First-principles data

Within HISS, stannite GaZn2CuS4 is found to have a calculated HISS band gap of 3.21 eV and an offset of the lowest direct gap above the band gap calculated with HISS of 0.00 eV. LaZn2PN4 [I-42m] was studied in the Bethe-Salpeter equation for an X-ray absorption spectrum (on r2SCAN's bands), where its Bethe–Salpeter N 1s photoabsorption cross section at the lowest-energy peak equals 1.87 Mb. Within r²SCAN, tetragonal Sn2Rh [I4/mcm, #140] is found to have a density of 9.54 g/cm^3, a ΔE vs. competing phases of 51 meV atom⁻¹, a crystal binding energy relative to isolated atoms of 4.31 eV per atom and a density of states at the Fermi level of 0.39 per eV per atom. Measurements on Sn2Rh (CoGe2 type) find a density of 9.39 g/cm³ (low-temperature form). Within Boltzmann equation in r2SCAN+U, trigonal UCr2O6 [P-31m, #162] (remark: without scattering by spins) is found to have a lattice thermal conductivity anisotropy κ_max/κ_min at 300 K (r2SCAN+U, BTE) of 1.07, a lattice thermal conductivity along the least conductive direction at 300 K (BTE, r2SCAN+U) of 24.18 W/(m·K), an average lattice thermal conductivity at 300 K from the Boltzmann transport equation with r2SCAN+U of 24.73 W/(m·K) and a κ_l,avg at T = 300 K and grain size d = 20 nm from r²SCAN+U of 6.89 W/(m·K).